alpha-quartz SiO2, complex formed by an Al substitutional on Si and Na at an interstitial site, charge -1, spin 1/2, about C1 symmetry, nucleus: Si with 4 O at 1.65 to 1.78 Å, with the most spin by HSE06 hybrid DFT (remark: this charge is never the stable one) -> net unpaired spin inside the atomic Voronoi polyhedron 0.554 electrons, atomic s spin population ρs (PAW sphere) 0.111 electrons, integrated p spin density inside the atomic PAW sphere 0.116 electrons, atomic d spin population ρd (PAW sphere) 0.025 electrons
zinc blende ZnTe, complex formed by a Cl substitutional on Te and H at an interstitial site, charge 0, C2v symmetry, local vibrational mode: the 2nd highest of 4, a bend or wag of H across its bonds to Zn and Zn by PBEsol at r2SCAN's lattice -> harmonic mode frequency ω (64-site supercell, Brillouin zone sampled at one point) 678 1/cm
In-Ga-Zn oxide (amorphous, 2:1:2 metal atomic ratio), In atom (bonded to 6 O; 2.37 Å from the defect) at an O vacancy (charge +2; the missing O was bonded to 2 In and 1 Zn; nearest metals In at 1.7 Å, In at 2.4 Å, Zn at 2.8 Å, Ga at 3.1 Å and Zn at 3.5 Å) by r2SCAN meta-GGA (remark: such values missed their lab check, which had only other elements; a learned potential made the glass) -> ¹¹⁵In nuclear quadrupole coupling constant (C_Q) -217 MHz, EFG asymmetry parameter η 0.75
reaction of [WO(OH)3(H2O)2] with C6H6O2 in water to give [WO(C6H4O2)(OH)(H2O)2] and 2 H2O, ligand, in any protonation state: catecholate by ωB97M-V/C-PCM//B3LYP-D4 with no outer waters (remark: not checked against measurements, and ωB97M-V/SMD's mean absolute error on binding constants is 9.3 log units) -> log K value for the reaction at 25 °C 5.5
CH2CCHCCH* dissociating to CH2CCHCC* + H* on Al/Cu-terminated η2-CuAl(001) (b < c < a) by harmonic transition-state theory on rev-vdW-DF2 (remark: this method missed its lab check on barriers) -> log10(k1/s⁻¹), forward step, T = 200 °C 4.1, log10(k1/s⁻¹), forward step, T = 300 °C 5.7, log10(k1/s⁻¹), forward step, T = 400 °C 6.9, common logarithm of the rate constant of the back reaction in s⁻¹ per site, at 300 °C and unit coverages 6.1, log10 of the reactive sticking coefficient at 300 °C 0.0
bare Pd(111) slab, recoil ejection of Pd from the surface, outward normal kick, outermost Pd site with 9 Pd-Pd bonds to the surface, 0.79 nm² surface cell at 0 K by r2SCAN meta-GGA -> mean length of its Pd–Pd bonds with the surface prior to the kick 2.76 Å, net Bader charge of the kicked palladium atom prior to recoil -0.03 e, average net atomic charge (Bader) per Pd atom bonded to it before the recoil is applied -0.01 e
Ru in Fm-3m, under [110] uniaxial tensile stress by RPBE (remark: past the first instability in r2SCAN) -> true tensile stress at 5% strain 18.7 GPa, true tensile stress at 7.5% strain 25.6 GPa, true tensile stress at 10% strain 30.6 GPa, true tensile stress at 12.5% strain 33.9 GPa, true tensile stress at 15% strain 35.1 GPa, true tensile stress at 16.2% strain 35.0 GPa
Si etch reaction in which HF2⁻(aq) accompanied by NH4⁺(aq) cleaves the Si-Si bond of the model cluster SiH2(OH)-SiH3, 1 M pre-complexed etchant, +3 explicit H2O, associative route, alternative to the lowest route found by LC-ωPBE-D3(BJ)/SMD//B3LYP-D4 (remark: this method missed its lab check) -> Gibbs energy of activation at 25 °C taken as the largest increase from the reactants or any preceding minimum 99.5 kJ/mol
amorphous InGaZnO4 of low density (5.24 g/cm³), O atom (bonded to 1 In and 2 Zn; 3.86 Å from the defect) at an O vacancy with one H 2.3 Å away (charge +1; as H on metal; the missing O was bonded to 1 In, 1 Ga and 1 Zn; the metals nearest to the vacant site are In at 2.1 Å, Zn at 2.4 Å, Ga at 3.3 Å, In at 3.5 Å and Zn at 3.7 Å) by HSE06 on r2SCAN geometries (remark: such values missed their lab check; a learned potential made the glass; includes a lasting rearrangement of the glass) -> electric quadrupole coupling constant C_Q of the O-17 nucleus 2.74 MHz
cubic diamond (C), S at a substitutional site, total magnetization (μB): 0 for q = 0, 1 for q = -1 by r2SCAN meta-GGA (remark: a lower electronic state was found; one charge would lose its carrier to a band; such values missed their lab check) -> FWHM at 0 K of the luminescence from hole capture by a centre of charge -1 0.28 eV
hydroxylated (0001) surface of α-Al2O3 at a bridging OH coverage of 15.3 nm⁻², band of the antisymmetric C-H stretch of CH3 bonded to Si (the higher in wavenumber of 2 such; 2 modes per cell) at the reacting site after the step O-H* + O-SiMe2(NMe2)* → (O)2SiMe2* + HNMe2 (earlier: SiMe2(NMe2)2 binds at O-H and loses NMe2 as HNMe2), supercell cross-section 1.4 nm² by rev-vdW-DF2 (remark: such values missed their lab check in r2SCAN+rVV10; the product may have lower forms) -> mean harmonic wavenumber weighted by IR intensity 3050 1/cm
the gas-phase dissociation Y(NH2)(NEtMe)2 → Y(NH2)(NEtMe) + NEtMe by ωB97M-V//ωB97X-D3(BJ) (remark: not checked against measurements) -> BDE(0 K) 3.59 eV
Cl substituting for N at the Σ5 (210)[001] symmetric tilt grain boundary in rock-salt TiN, one solute per 0.80 nm² of boundary area by GGA-PBEsol (remark: not checked against measurements) -> Rice-Wang change in work of separation per solute atom, solute left in its as-cleaved position (negative if embrittling) -1.12 eV
a-InGaO (In:Ga = 1:2), Ga atom (bonded to 4 O; 3.53 Å from the defect) at interstitial H (charge +1; as a hydroxyl; nearest metals Ga at 2.3 Å, Ga at 2.4 Å, In at 2.8 Å, Ga at 3.0 Å and Ga at 3.0 Å) by HSE06 on r2SCAN geometries (remark: such values missed their lab check; a learned potential made the glass; the sign means little, as η is near 1) -> ⁷¹Ga C_Q 29.1 MHz
rutile TiO2 in P42/mnm, Os on Ti's site, net spin 2 μB at charge +2 and 3 μB at charge +1 by DD-r2SCAN + one-dimensional multiphonon theory with HSE06 coupling (remark: depends on the cell's size; other routes probably dominate; depends on where the coupling is taken; such values missed their lab check badly, and real capture can be far faster) -> direct nonradiative multiphonon electron capture cross section at room temperature, initial charge state +2 1.3e-22 cm²
Al1 Ru1 in Pm-3m, under [210] uniaxial tensile stress by r2SCAN meta-GGA (remark: past the first instability in r2SCAN) -> E_strain at tensile strain ε = 17.5% 250.4 meV atom⁻¹, E_strain at tensile strain ε = 19.1% 287.0 meV atom⁻¹, E_strain at tensile strain ε = 19.7% 301.0 meV atom⁻¹, E_strain at tensile strain ε = 20% 309.3 meV atom⁻¹, E_strain at tensile strain ε = 20.6% 323.7 meV atom⁻¹, E_strain at tensile strain ε = 21.2% 336.8 meV atom⁻¹